First-principles data

compound & case & functional & remark & ΔE$_{a}$,app (covered − clean), with gas-phase reference states [eV] \\
\hline
surface reaction H$_{2}$O(a) → OH(a) + H(a) on the Si termination of NiSi$_{2}$(111) in the presence of 15.6 preadsorbed Si atoms per nm² & A = 1.15 nm² & rev-vdW-DF2 & this method missed its lab check on clean surfaces' barriers; the surface itself rearranges; it binds differently on the clean surface & -0.07 \\
reaction Ru(CH2CHCHCH2)(PhEt)* → Ru(cyclo[C(CH2CH2)CHCHCHCHCH])(CH2CHCHCH2)* + H* on Ru(10-15) precovered with 11.8 H per nm² & 1.69 nm² cell, PhEt: ethylbenzene & r²SCAN+rVV10//rev-vdW-DF2 & the same calculation in rev-vdW-DF2 missed its lab check on clean surfaces' barriers; it binds differently on the clean surface & 2.00 \\
reaction Rh(C2H4)2(acac)* → Rh(C2H4)(acac)* + C2H4* on Rh(211) precovered with 4.5 Si per nm² & 1.78 nm² cell, acac: acetylacetonate & optB88-vdW//rev-vdW-DF2 & the same calculation in rev-vdW-DF2 missed its lab check on clean surfaces' barriers; it binds differently on the clean surface & 0.38 \\
elementary step AlH(CH$_{3}$)$_{2}$* → Al(CH$_{3}$)$_{2}$* + H* on the Al/Ni-terminated NiAl(110) surface precovered by 1.2 iPr-dad nm⁻² & 1.64 nm² cell, iPr-dad: 1,4-diisopropyl-1,4-diazabutadiene & RPBE//rev-vdW-DF2 & the clean surface's cell may differ in width & 0.37 \\
reaction NiCp(NO)* → Ni(Cp)* + NO* on Ni/Si-terminated NiSi(111) precovered with 1.9 (Cp) per nm² & A = 1.54 nm² & r²SCAN+rVV10//rev-vdW-DF2 & the same calculation in rev-vdW-DF2 missed its lab check on clean surfaces' barriers; the clean surface's cell may differ in width & 0.20 \\
elementary step CH$_{3}$CH(CH$_{3}$)OH* → CH$_{3}$CH(CH$_{3}$)O* + H* on Br-covered Mo(110) with 5.3 preadsorbed Br atoms per nm² & A = 1.12 nm² & optB88-vdW//rev-vdW-DF2 & the same calculation in rev-vdW-DF2 missed its lab check on clean surfaces' barriers & 0.41 \\
reaction MoOCl$_{4}$* + Si* → MoOCl$_{3}$* + SiCl* on Si-terminated Mo$_{3}$Si(110) precovered with 8.9 Si per nm² & A = 1.35 nm² & r²SCAN+rVV10//rev-vdW-DF2 & the same calculation in rev-vdW-DF2 missed its lab check on clean surfaces' barriers; only an estimate, as no saddle converged; it binds differently on the clean surface & 0.56 \\
H$_{2}$* → 2 H* on Al/Rh-terminated RhAl(110) at 8.9 CH$_{3}$ nm⁻² precoverage & A = 1.01 nm² & rev-vdW-DF2 & this method missed its lab check on clean surfaces' barriers; getting through the layer probably has a higher barrier; it binds differently on the clean surface & 0.71 \\
the reaction CH3CH(CH3)OH* → CH3CH(CH3)O* + H* on Ir(111) precovered with 2.5 Me-amd per nm² & 1.61 nm² cell, Me-amd: N,N'-dimethylacetamidinate & r²SCAN+rVV10//rev-vdW-DF2 & the same calculation in rev-vdW-DF2 missed its lab check on clean surfaces' barriers; it binds differently on the clean surface; the clean surface's cell may differ in width & 0.11 \\
reaction Cu(dmap)2* → Cu(dmap)* + dmap* on Al-terminated θ-CuAl2(001) precovered with 5.5 C2H5 per nm² & 1.83 nm² cell, dmap: 1-dimethylamino-2-propoxide & r²SCAN+rVV10//rev-vdW-DF2 & the same calculation in rev-vdW-DF2 missed its lab check on clean surfaces' barriers; the surface itself rearranges; the layer rearranges into a higher form than its reference, and a lower one may exist; the clean surface was searched harder than the layer; the clean surface's value is doubtful & 4.23 \\
reaction Ru(dmbd)(CO)3* → Ru(dmbd)(CO)2* + CO* on Al-terminated RuAl(100) precovered with 22.3 Ru per nm² & 1.61 nm² cell, dmbd: 2,3-dimethylbutadiene & optB88-vdW//rev-vdW-DF2 & the same calculation in rev-vdW-DF2 missed its lab check on clean surfaces' barriers; the search may have missed a lower arrangement of the layer; it binds differently on the clean surface & -4.40 \\
the reaction SiH3CH3* → SiH2CH3* + H* on Si-terminated IrSi(011) (axes b < a < c) precovered with 2.5 CH2CHCH2 per nm² & 1.57 nm² cell & rev-vdW-DF2 & this method missed its lab check on clean surfaces' barriers; the clean surface's value is doubtful & 0.28 \\
step SiH$_{4}$* + Br* -> SiH$_{3}$* + HBr* on Si-terminated tetragonal WSi$_{2}$(112) at 6.4 Br per nm² precoverage & A = 1.24 nm² & optB88-vdW//rev-vdW-DF2 & the same calculation in rev-vdW-DF2 missed its lab check on clean surfaces' barriers; the layer has a lower arrangement that the search missed; the barrier may be too high, as the path starts above the reactants' lowest state; the surface itself rearranges; the layer rearranges into a higher form than its reference, and a lower one may exist & 1.50 \\
decomposition of Si$_{3}$H$_{8}$* to SiH$_{3}$SiH$_{2}$* + SiH$_{3}$* on C54-structured TiSi$_{2}$(111) with Si termination and a precoverage of 15.4 F/nm² & A = 1.36 nm² & r²SCAN+rVV10//rev-vdW-DF2 & the same calculation in rev-vdW-DF2 missed its lab check on clean surfaces' barriers; the layer has a lower arrangement that the search missed; the surface itself rearranges; counts from the reactant's rearranged layer; the top may be too high, as its layer is in a higher form than the reactant's; may include a further rebuilding of the surface; only an estimate, as no saddle converged; it binds differently on the clean surface & 2.88 \\
the reaction Co(iPr-dad)2* → Co(CH3CH(CH3)NCHCNCH(CH3)CH3)(iPr-dad)* + H* on Si-terminated CoSi2(111) precovered with 16.1 Si per nm² & 1.49 nm² cell, iPr-dad: 1,4-diisopropyl-1,4-diazabutadiene & rev-vdW-DF2 & this method missed its lab check on clean surfaces' barriers; the barrier may be too high, as the path starts above the reactants' lowest state; it binds differently on the clean surface & 0.12 \\